Simulation summary

Within PET-OMat-S+D3(BJ) (machine-learned potential), a free-standing 2D crystal of 1T-Se2Sn (3-layer) is found to have a cleavage energy E_cl of 0.40 J/m2. A free-standing 2D crystal of HfSe4Ta [P2/m] (layer number N = 1) was studied in vdW-DF-cx, where its cleavage energy E_cl equals 0.39 J/m2. Within DFT-LDA, a free-standing 2D crystal of FeMnP2Te6 [R3] (2-layer) (remark: doubtful: it includes the strain energy of another functional's geometry) is found to have a cleavage energy E_cl of 0.28 J/m2. Within rev-vdW-DF2, a sheet of BN [P-6m2] (3 layers) is found to have a cleavage energy E_cl of 0.38 J/m2. A sheet of TiSnS2Se2 [Pm] (1 layer) was studied in optB88-vdW (remark: doubtful: it includes the strain energy of another functional's geometry), where its cleavage energy E_cl equals 0.32 J/m2. A free-standing 2D crystal of S2Ti [P-3m1] (layer number N = 1) was studied in PBE+D3(BJ), where its cleavage energy E_cl equals 0.53 J/m2. Within PET-MAD-S 1.6+D3(BJ) (machine-learned potential), a free-standing 2D crystal of BiSbTe3 [P21/m] (2-layer) is found to have a cleavage energy E_cl of 0.33 J/m2. Within PET-MAD-S 1.6+D3(BJ) (machine-learned potential), a sheet of SnZnSe2 [R3m] (1 layer) is found to have a cleavage energy E_cl of 0.31 J/m2. A free-standing 2D crystal of skippenite (Bi2Se2Te) (3-layer) was studied in PBE+D3(BJ), where its cleavage energy E_cl equals 0.43 J/m2. A sheet of HfSSe [P3m1] (3 layers) was studied in PET-OMAD-S+D3(BJ) (machine-learned potential), where its cleavage energy E_cl equals 0.71 J/m2. Within PBE+D3, a sheet of 2H-SnS2 [P-3m1] (1 layer) is found to have a cleavage energy E_cl of 0.33 J/m2. Within DFT-LDA, a free-standing 2D crystal of PtS2 [P-3m1] (2-layer) is found to have a cleavage energy E_cl of 0.33 J/m2. Within PBE+D3(BJ), a free-standing 2D crystal of CuInP2Se6 [P-31c] (2-layer) is found to have a cleavage energy E_cl of 0.29 J/m2. A sheet of ScSbSeTe2 [R3m] (1 layer) was studied in rVV10, where its cleavage energy E_cl equals 0.42 J/m2. A sheet of MoTe2 [P21/m] (1 layer) was studied in PBE+D3(BJ), where its cleavage energy E_cl equals 0.58 J/m2. Within optB88-vdW, a free-standing 2D crystal of GeSb2Se4 [R3m] (layer number N = 1) is found to have a cleavage energy E_cl of 0.44 J/m2. A free-standing 2D crystal of MoO10SiV2 [P-4] (2-layer) was studied in PET-MAD-S 1.6+D3(BJ) (machine-learned potential), where its cleavage energy E_cl equals 0.60 J/m2. A sheet of alpha-GeSe [Pnma] (3 layers) was studied in rev-vdW-DF2, where its cleavage energy E_cl equals 0.50 J/m2. Within DFT-LDA, a sheet of GeSb2S2Te2 [R3m] (1 layer) is found to have a cleavage energy E_cl of 0.36 J/m2. Within r2SCAN+D3(BJ), a free-standing 2D crystal of SSb2Te2 [R3m] (2-layer) (remark: doubtful: it includes the strain energy of another functional's geometry) is found to have a cleavage energy E_cl of 0.39 J/m2. Within PBE+D3(BJ), a free-standing 2D crystal of beta-OPb [Pbcm] (4-layer) is found to have a cleavage energy E_cl of 0.42 J/m2. Within PET-OMat-S+D3(BJ) (machine-learned potential), a sheet of CdCl2 [R-3m] (4 layers) is found to have a cleavage energy E_cl of 0.20 J/m2. A free-standing 2D crystal of BiSSbTe2 [R3m] (2-layer) was studied in revPBE+D3, where its cleavage energy E_cl equals 0.54 J/m2. A free-standing 2D crystal of Janus SSeSn [P3m1] (2-layer) was studied in r2SCAN+D3(BJ), where its cleavage energy E_cl equals 0.30 J/m2.